DFT results

Crystal	Case	Method	Remark	Result
CH3CO adsorbed on Ru(10-15)	-	rev-vdW-DF2	-	total net Bader charge summed over the adsorbate atoms -0.59 e; adsorption-induced work function shift Δφ for a surface area of 1.35 nm² per adsorbate -0.09 eV; highest adsorbate normal-mode frequency (harmonic approximation) 3020 cm-1
AlCl3 on alpha-cristobalite SiO2(101) bearing 4.9 surface F per nm²	molecular adsorption, coverage 0.61 nm⁻²	r²SCAN+rVV10	-	q_ads (Bader, net) 0.04 e; ΔE_vac on adsorption 0.48 eV
CH3C(O)2CC(C)O adsorbed on Mo(110)	-	rev-vdW-DF2	some starts fell apart, so it may be short-lived	total net Bader charge summed over the adsorbate atoms -3.02 e; adsorption-induced work function shift Δφ for a surface area of 1.12 nm² per adsorbate -0.08 eV; highest adsorbate normal-mode frequency (harmonic approximation) 3041 cm-1